Calculated properties

[PBE] CsLuTh3As5 (R3m, no. 160): formation energy = -1.2 eV per atom
[r²SCAN] Sc2Zr3Pt3 (Cmcm, no. 63): formation energy = -1.0 eV per atom
[r²SCAN] ThInPo (I4/mmm, no. 139): formation energy = -0.8 eV per atom
[r²SCAN] Mo2Au6AlC (Pmm2, no. 25): formation energy = 0.0 eV per atom